Simulation summary

## interstitial fluorine just below the tungsten (110) surface, adsorbate density 5.3 F nm⁻² (3/cell), lowest-energy position of the weakest-bound atom for depths from 2.15 to 4.3 Å, remaining adsorbates on the surface
rev-vdW-DF2 results
height of F above the clean surface's top atoms: -3.64 Å
distance from F to the nearest W: 2.04 Å
distance from F to the nearest other F of the layer: 5.70 Å
Bader charge of F: -0.83 e

## transition state for diffusion of F into the Si-terminated C54-TiSi2(111) surface, axes a < b < c, the most weakly bound atom of an adsorbed layer of 10.3 F atoms/nm² (7 per cell), with the others left on the surface, between its most stable site on the surface and that up to 2.15 Å deep
rev-vdW-DF2 results
remark: the clean surface is partly reconstructed; the layer reconstructs the surface, and other reconstructions may be lower; a whole plane shifted sideways, so it may depend on the slab's size; the saddle leads to a state with a displaced host atom
height of F above the clean surface's top atoms: -0.95 Å
distance from F to the nearest Si: 1.97 Å
distance from F to the nearest Ti: 2.02 Å
distance from F to the nearest other F of the layer: 3.92 Å
Bader charge of F: -0.89 e

## transition state of fluorine in-diffusion at the (111) surface of rhodium, 1.8 F atoms/nm², between its most stable site on the surface and that 2.15 to 4.3 Å deep
rev-vdW-DF2 results
remark: the saddle leads to a state with a displaced host atom
height of F above the clean surface's top atoms: -1.39 Å
distance from F to the nearest Rh: 1.94 Å
Bader charge of F: -0.64 e

## Al/Ru-terminated RuAl(110) with one Al atom 4.2 Å below the surface replaced by F
rev-vdW-DF2 results
height of F above the clean surface's top atoms: -4.20 Å
displacement of F from the lattice site: 0.53 Å
distance from F to the nearest Ru: 2.25 Å
distance from F to the nearest Al: 2.58 Å
Bader charge of F: -0.66 e
largest displacement of a host atom: 0.12 Å

## single F-for-Si substitution in the terminating Ni/Si plane of NiSi(111), unit cell with b < a < c, F leaves the site during geometry optimization
rev-vdW-DF2 results
remark: metastable, as the impurity lies lower away from the site
height of F above the clean surface's top atoms: 0.70 Å
displacement of F from the lattice site: 2.28 Å
distance from F to the nearest Si: 1.69 Å
Bader charge of F: -0.86 e
largest displacement of a host atom: 0.58 Å

## transition state for diffusion of F into the stepped Mo(321) surface, F at 1.8 at./nm², between its strongest binding sites 0 to 2.15 Å and 2.15 to 4.3 Å under the surface
rev-vdW-DF2 results
height of F above the clean surface's top atoms: -3.59 Å
distance from F to the nearest Mo: 2.02 Å
Bader charge of F: -0.83 e

## F adsorbed on Ru(0001), 6 F adatoms per cell (10.5 nm⁻²), the most weakly bound one in its preferred site while the rest remain adsorbed
rev-vdW-DF2 results
height of F above the clean surface's top atoms: 1.53 Å
distance from F to the nearest Ru: 2.20 Å
distance from F to the nearest other F of the layer: 2.88 Å
Bader charge of F: -0.59 e

## F in place of one N atom 2.1 Å below the TiN(100) surface
rev-vdW-DF2 results
remark: magnetic, but relaxed without spin
height of F above the clean surface's top atoms: -2.27 Å
displacement of F from the lattice site: 0.13 Å
distance from F to the nearest Ti: 2.20 Å
Bader charge of F: -0.89 e
largest displacement of a host atom: 0.43 Å

## Co/Si-terminated CoSi2(110) with one Co atom 1.9 Å below the surface replaced by F, F moves off-site on relaxation
rev-vdW-DF2 results
remark: metastable, as the impurity lies over 1 eV lower away from the site
height of F above the clean surface's top atoms: -2.97 Å
displacement of F from the lattice site: 1.05 Å
distance from F to the nearest Si: 1.82 Å
Bader charge of F: -0.99 e
largest displacement of a host atom: 0.26 Å

## Ni-terminated δ-Ni2Si(100) with F substituted for one Si atom 3.5 Å below the surface, indexed with b < a < c
rev-vdW-DF2 results
height of F above the clean surface's top atoms: -3.47 Å
displacement of F from the lattice site: 0.41 Å
distance from F to the nearest Ni: 2.07 Å
Bader charge of F: -0.72 e
largest displacement of a host atom: 0.33 Å

## Al/Ni-terminated NiAl(110) with one Al atom 4.2 Å below the surface replaced by F, F moves off-site on relaxation
rev-vdW-DF2 results
height of F above the clean surface's top atoms: -3.39 Å
displacement of F from the lattice site: 1.00 Å
distance from F to the nearest Al: 1.81 Å
Bader charge of F: -0.88 e
largest displacement of a host atom: 0.34 Å

## F_Rh in RhAl(110) (Al/Rh-terminated, site depth 4.3 Å)
rev-vdW-DF2 results
height of F above the clean surface's top atoms: -3.96 Å
displacement of F from the lattice site: 0.79 Å
distance from F to the nearest Al: 1.97 Å
Bader charge of F: -0.99 e
largest displacement of a host atom: 0.17 Å

## F-doped stepped Ir(211) (one dopant atom on the Ir site 0.7 Å below the surface), F moves off-site on relaxation
rev-vdW-DF2 results
remark: metastable, as the impurity lies lower away from the site
height of F above the clean surface's top atoms: 0.07 Å
displacement of F from the lattice site: 1.76 Å
distance from F to the nearest Ir: 2.15 Å
Bader charge of F: -0.59 e
largest displacement of a host atom: 0.12 Å

## F substituting for one Mo atom at a depth of 3.1 Å in Si-terminated tetragonal MoSi2(112), F moves off-site on relaxation
rev-vdW-DF2 results
height of F above the clean surface's top atoms: -2.60 Å
displacement of F from the lattice site: 0.89 Å
distance from F to the nearest Si: 1.76 Å
Bader charge of F: -0.94 e
largest displacement of a host atom: 0.60 Å

## saddle point for F migration into the Al/Ir-terminated (110) surface of IrAl, F at 2.0 at./nm², between its strongest binding sites 0 to 2.15 Å and 2.15 to 4.3 Å under the surface
rev-vdW-DF2 results
height of F above the clean surface's top atoms: -2.37 Å
distance from F to the nearest Al: 1.82 Å
distance from F to the nearest Ir: 2.02 Å
Bader charge of F: -0.89 e